β-Si3N4(0001) with 6.0 NH2 and 6.0 NH per nm², one impact of a neutral 50 eV Ar atom, incident along the normal, aimed at a point 0.1 Å from the highest Si atom, on a line that passes 0.52 Å from H 0.9 Å above the top and 0.98 Å from N at the top, slab at 0 K, depths below the host's highest atom, negative above it | r²SCAN molecular dynamics (remark: one trajectory, not a mean) | projectile dNN (t = 0.8 fs): 2.97 Å | projectile dNN (t = 5 fs): 2.33 Å | projectile dNN (t = 9.2 fs): 1.73 Å | projectile dNN (t = 13.4 fs): 1.31 Å | projectile dNN (t = 17.9 fs): 1.61 Å | projectile dNN (t = 23.2 fs): 1.89 Å
α-quartz SiO2(0001) with 9.7 geminal silanols per nm², Cl-substituted at 9.7 OH sites per nm², one impact of a neutral 50 eV Ar atom, incident along the normal, on a line that passes 1.93 Å from Cl 0.7 Å above the top and 0.54 Å from O 1.4 Å below the top, slab at 0 K, depths below the host's highest atom, negative above it | r²SCAN molecular dynamics (remark: one trajectory, not a mean) | projectile dNN (t = 0.8 fs): 3.67 Å | projectile dNN (t = 5 fs): 3.14 Å | projectile dNN (t = 9.2 fs): 2.66 Å | projectile dNN (t = 13.4 fs): 2.28 Å | projectile dNN (t = 17.6 fs): 2.09 Å | projectile dNN (t = 22 fs): 2.11 Å
F-passivated 2×1 Si(100) surface with each dimer atom capped by a single F, one impact of a neutral 25 eV Cl atom, incident along the normal, on a line that passes 1.31 Å from Si 2.5 Å below the top and 0.63 Å from Si 3.9 Å below the top, slab at 0 K, depths below the host's highest atom, negative above it | r²SCAN molecular dynamics (remark: one trajectory, not a mean) | projectile dNN (t = 33.2 fs): 2.68 Å | projectile dNN (t = 38.6 fs): 2.38 Å | projectile dNN (t = 62.6 fs): 1.59 Å | projectile dNN (t = 125.6 fs): 2.41 Å | projectile dNN (t = 237.1 fs): 2.41 Å | projectile dNN (t = 343.9 fs): 2.21 Å
half-monolayer O on Mo(110), (2×1) structure with O in threefold-coordinated hollow sites, one impact of a neutral 50 eV Ar atom, incident along the normal, on a line that passes 0.72 Å from O 1.1 Å above the top and 0.97 Å from Mo 0.1 Å below the top, slab at 0 K, depths below the host's highest atom, negative above it | r²SCAN molecular dynamics (remark: one trajectory, not a mean) | projectile dNN (t = 41.2 fs): 2.34 Å | projectile dNN (t = 52.5 fs): 2.31 Å | projectile dNN (t = 63 fs): 2.56 Å | projectile dNN (t = 85.4 fs): 3.27 Å | projectile dNN (t = 96.5 fs): 3.78 Å